Calculated properties

Crystal  Symmetry  System  experiment  Method  Remark  Result
Sn3Pb3Ge6Si8  Pm  -  -  DFT (LDA)  doubtful: it includes the strain energy of another functional's geometry  formation enthalpy 0.2 eV per atom
Sc3AlN4  R-3m  (11-20) surface, 4.7 Å film  -  DFT-r2SCAN  -  ionization potential 3.5 eV
ordered Cd0.4Zn0.6S0.6Se0.4  R3m  -  -  PET-OMat-S (machine-learned potential)  -  elastic constant C44 20.55 GPa; ν_VRH 0.314; isotropic aggregate V_P 4.328 km s⁻¹; aggregate shear-wave velocity V_S 2.252 km s⁻¹; elastic Debye temperature θ_D 260.4 K
bcc Fe  -  neutral N interstitial defect, 32-atom simulation cell  -  DFT-PBE  -  largest displacement of a host atom 0.333 Å
zinc-blende BeTe  -  (110)-oriented surface, thickness t = 9.9 Å  -  DFT-PBE  -  electron affinity (EA) 3.7 eV
AuCu3-type YIn3  Pm-3m  (111)-oriented surface, thickness t = 8.1 Å  -  DFT (LDA)  -  vacuum work function 3.9 eV
Pt3NiSi4  Pmc21  -  -  DFT-PBEsol  -  average DOS within approximately ±0.4 eV of the Fermi level 0.264 states/eV per atom
Pb2TiNbO6  P4/mmm  neutral H interstitial defect, relative to the pure elements, supercell of 30 atoms  -  DFT-PBE  doubtful: it includes the strain energy of another functional's geometry  defect formation energy 1.4 eV
Cs2ZrPAs  Immm  (100)-oriented surface, thickness t = 7.8 Å  -  DFT-PBE  -  average DOS within approximately ±0.2 eV of the Fermi level 1.038 states/eV per atom
B4AlSb2As3  Imm2  -  -  DFT-PBE  -  CBM effective mass 0.33 mₑ
ZrTiN2  R-3m  neutral Zr-on-Ti antisite, 28-atom cell  -  DFT-PBEsol  -  mean outward displacement of first-shell atoms from the defect site 0.058 Å; largest displacement of a host atom 0.058 Å
hcp Re  P63/mmc  (11-20)-oriented surface, thickness t = 9.7 Å  -  DFT-r2SCAN  doubtful: it includes the strain energy of another functional's geometry  γ_surf 3.2 J/m^2
zinc-blende BP  F-43m  (110)-oriented surface, thickness t = 11.2 Å  -  DFT-HSE06  -  ionization potential 6.1 eV
CoAgSb2  P-3m1  (10-10) surface, 13.9 Å film  -  DFT-PBEsol  -  average DOS within approximately ±0.2 eV of the Fermi level 0.621 states/eV per atom
polar orthorhombic ZrO2  -  neutral O vacancy defect (3-fold site), oxygen-rich, 24 atoms/cell  -  r²SCAN+rVV10  doubtful: it includes the strain energy of another functional's geometry  defect formation energy 6.7 eV
TiGeSi  F222  As atom occupying a Si lattice site, 1 out of 12  -  DFT-r2SCAN  -  average DOS within approximately ±0.4 eV of the Fermi level 0.335 states/eV per atom
ordered Sr0.5Ca0.5TiO3  I-42m  (100)-oriented surface, thickness t = 10.8 Å  -  DFT-PBE  -  ionization potential 6.4 eV
Sc2InN3  C2/m  (100)-oriented surface, thickness t = 20.4 Å  -  DFT-PBEsol  -  γ_surf 1.1 J/m^2
Al2CTe  R3m  -  -  PET-MAD-S 1.6 (machine-learned potential)  -  elastic constant C44 33.82 GPa
SnSi2CGe2  P3m1  ε_biaxial = -2%, strain plane (0001) in the ordered-cell basis  -  HSEsol  -  calculated HOMO-LUMO energy gap ΔE_HL 0.050 eV
α-Li3N  -  -  -  HSE06@PBE  -  calculated minimum vertical band gap 2.310 eV
ordered InSe0.75S0.25  Pm  free-standing 2D crystal, 1 monolayer  -  HSE06@PBE  doubtful  ionization potential 6.4 eV
phi-AgIn2  -  (101)-oriented surface, thickness t = 6.5 Å  -  DFT-PBEsol  doubtful  average DOS within approximately ±0.2 eV of the Fermi level 0.471 states/eV per atom
CsI  -  (001) film, about 8 Å thick  -  HSE03  -  ionization potential 6.0 eV
ferroelectric orthorhombic HfO2  -  (100)-oriented surface, thickness t = 5.2 Å  HfO2 (phase not stated): band gap 6.0 eV (gate oxide)  HSE06@PBE  -  calculated E_gap 5.9 eV
α-V2O5  Pmmn  free-standing 2D crystal, 1 monolayer  V2O5 (Pmmn): electron affinity 6.46 eV  DFT (LDA)  -  electron affinity (EA) 7.0 eV
chalcopyrite AgInS2  I-42d  -  -  DFT-PBEsol  -  formation enthalpy -0.4 eV per atom
β-Ti3Au  Pm-3n  Hf substituting for Ti, 4.17% Hf  -  DFT-PBEsol  -  average DOS within approximately ±0.4 eV of the Fermi level 1.083 states/eV per atom
MgZnTe2  P3m1  (11-20) surface, 6.7 Å film  -  DFT-PBE  -  electron affinity (EA) 3.3 eV
CSi9  I-4m2  -  -  DFT-PBEsol  -  average DOS within approximately ±0.4 eV of the Fermi level 0.073 states/eV per atom
ordered SnS0.75Se1.25  Pm  -  -  r²SCAN+D3(BJ)  -  m_h* (harmonic average over directions) 0.726 mₑ
Co2AsSb  Cm  (010) surface, 5.5 Å film  -  DFT-r2SCAN  -  average DOS within approximately ±0.2 eV of the Fermi level 1.016 states/eV per atom